a hydrogen-like model (on r2SCAN+rVV10's band mass) run on Mg₉W₁₂(OH)₂S₂₄Cl₁₆ in P3, phosphorus atom occupying a sulfur lattice site (remark: a hydrogen-like estimate) finished: acceptor charge transition level referenced to the VBM = 0.22 eV, min(ET − EV, EC − ET) for the deepest defect level = 0.22 eV
r2SCAN+rVV10, against HSE06's band edges run on chalcopyrite copper aluminum disulfide in I4̄2d, beryllium atom occupying an aluminum lattice site finished: acceptor charge transition level referenced to the VBM = 0.11 eV, min(ET − EV, EC − ET) for the deepest defect level = 0.11 eV
a hydrogen-like model (on r2SCAN's band mass) run on Ca3In2P4 in Pnnm, Na on Ca's site (remark: a hydrogen-like estimate) finished: acceptor charge transition level referenced to the VBM = 0.01 eV, min(ET − EV, EC − ET) for the deepest defect level = 0.01 eV
r2SCAN+rVV10, against HSE06's band edges run on PbMgCl₆ in P3̄1c, lithium atom occupying a magnesium lattice site finished: acceptor charge transition level referenced to the VBM = 1.49 eV, min(ET − EV, EC − ET) for the deepest defect level = 1.37 eV
r2SCAN+rVV10, against HSE06's band edges run on ZnBe₂S₃ in Cmc2₁, phosphorus atom occupying a sulfur lattice site finished: acceptor charge transition level referenced to the VBM = 1.17 eV, min(ET − EV, EC − ET) for the deepest defect level = 1.17 eV, E_peak of the acceptor emission = 3.04 eV, classical energy barrier to non-radiative capture at the defect = 4.28 eV
r2SCAN+rVV10, against HSE06's band edges run on InAl2P3 in Cmc21, Si on P's site finished: acceptor charge transition level referenced to the VBM = 0.73 eV, min(ET − EV, EC − ET) for the deepest defect level = 0.73 eV
a hydrogen-like model (on r2SCAN+rVV10's band mass) run on ilmenite TiSnO₃, nitrogen atom occupying an oxygen lattice site (remark: a hydrogen-like estimate) finished: acceptor charge transition level referenced to the VBM = 0.01 eV, min(ET − EV, EC − ET) for the deepest defect level = 0.01 eV